DFT results

[r2SCAN+rVV10] antipolar orthorhombic (Pbca) HfO2 with Y on 12.5% of the cation sites and compensating vacancies on 3.12% of the O sites, with the dopants filling adjacent cation planes in turn, normal to the polar phase's c axis, stress-free, Hf28Y4O62 cell: mean q_B(Y) = 2.25 e, mean q_B(Hf) = 2.72 e, mean q_B(O) = -1.37 e
[r2SCAN+rVV10] polar orthorhombic HfO2 (space group Pca2_1) with 3.12% of the cations replaced by Y and 1.56% of the anions replaced by H, zero stress, one Hf31YO63H special quasirandom structure (SQS): mean q_B(Y) = 2.22 e, mean q_B(Hf) = 2.73 e, mean q_B(O) = -1.37 e, mean q_B(H) = -0.66 e